Calculated properties

crystal & space group & functional & result \\
\hline
RaSnWO6 & Pnma & DFT-r2SCAN & mass per unit volume 8.12 g/cc; decomposition energy (negative if stable) 104 meV atom⁻¹; cohesive energy of the solid 5.71 eV atom⁻¹ \\
La$_5$Ge$_8$ & Fdd2, No. 43 & DFT-HSE06 & mass per unit volume 6.41 g/cc; decomposition energy (negative if stable) -6 meV atom⁻¹ \\
Heusler Ni$_2$TaGa & - & DFT-r2SCAN & mass per unit volume 11.77 g/cc; decomposition energy (negative if stable) 37 meV atom⁻¹; cohesive energy of the solid 5.39 eV atom⁻¹; density of states at the Fermi level 0.48 per eV per atom \\
LaMg2AsS5 & P-1 & r2SCAN+rVV10 & mass per unit volume 3.77 g/cc; decomposition energy (negative if stable) 54 meV atom⁻¹; cohesive energy of the solid 4.40 eV atom⁻¹ \\
Cu$_3$Zn$_2$O$_5$ & P1, No. 1 & DFT-r2SCAN & mass per unit volume 6.12 g/cc; decomposition energy (negative if stable) 50 meV atom⁻¹; cohesive energy of the solid 3.95 eV atom⁻¹ \\
YBiCo2Se5 & P21/m & r2SCAN+rVV10 & mass per unit volume 6.19 g/cc; decomposition energy (negative if stable) 58 meV atom⁻¹; cohesive energy of the solid 4.18 eV atom⁻¹ \\
CuHgPCl & I4/mmm, No. 139 & r2SCAN+rVV10 & mass per unit volume 6.54 g/cc; decomposition energy (negative if stable) 315 meV atom⁻¹; cohesive energy of the solid 2.56 eV atom⁻¹; density of states at the Fermi level 0.24 per eV per atom \\
Ba$_2$PdMoTe$_4$ & P4$_2$/mcm, No. 132 & DFT-r2SCAN & mass per unit volume 6.21 g/cc; decomposition energy (negative if stable) 323 meV atom⁻¹; cohesive energy of the solid 3.77 eV atom⁻¹; density of states at the Fermi level 0.40 per eV per atom \\